Calculated properties

Within rVV10, a sheet of MgSc2Br6 (space group C2/m) (1 layer) is found to have a N(E) within ~0.2 eV of EF of 0.690 states/eV per atom.
Within DFT-r2SCAN, CoIn₈ (space group #189) is found to have an a-axis length of 7.784 Å, a lattice parameter c of 4.013 Å, a calculated density of 7.708 g cm⁻³, an average nearest-neighbour interatomic distance of 2.802 Å and a shortest interatomic distance of 2.719 Å.
Within SCAN+rVV10, the (1 0 0) OSb₂Sr₄ surface (space group #107) (film thickness 12.3 Å) is found to have a calculated band-gap energy of 0.00 eV.
Be substituting for Al in MnAl (space group Pm-3m) (1 in 16) was studied in DFT-HSE06, where its energy of substitution equals 0.42 eV.
Within BEEF-vdW, the (100) surface of Zr2PdSe6 (space group C2/m) (9.9 Å film) is found to have an EA of 5.12 eV.
the (1 0 0) BaBiCdF surface (space group #129) (film thickness 4.6 Å) was studied in DFT-r2SCAN, where its surface energy per unit area equals 0.48 J m⁻².
Within DFT-r2SCAN, the (1 0 0) NO₂Zr₅ surface (space group #15) (film thickness 10.1 Å) is found to have an average nearest-neighbour interatomic distance of 2.202 Å, a slab thickness between the outermost nuclei of 8.829 Å and a shortest interatomic distance of 2.135 Å.
An In atom occupying a W lattice site (11-fold site) in Al₄W (space group #8) (site fraction 1/9) was studied in DFT-HSE06, where its N(E) within ~0.4 eV of EF equals 0.188 states/eV per atom.